| Compound | Symmetry | Functional | Result |
|---|---|---|---|
| InGa12Al6 | R-3m | r2SCAN meta-GGA | unscreened plasma energy of free electrons 5.88 eV; least unscreened plasma energy over polarisations 5.54 eV; lowest plasmon 13.98 eV; plasmonic quality −ε1/ε2 at 633 nm 1.7; sunlight absorbed by an opaque piece 13 %; daylight through a 10 nm film 10 % |
| Ba2AuBi3 | Pmm2 | r²SCAN+rVV10 | states at the Fermi level per eV per atom of its element (Ba 5d) 0.27; states at the Fermi level per eV per atom of its element (Au 5d) 0.058; states at the Fermi level per eV per atom of its element (Bi 6s) 0.042; states at the Fermi level per eV per atom of its element (Bi 6p) 0.44 |
| TlInGa2Br8 | I-4m2 | r²SCAN+rVV10 | volume 36 Å³ per atom |
| UPdSn | P63/mmc | r2SCAN meta-GGA | sizes of spin moments (with spin-orbit coupling, U) 2.34 μB |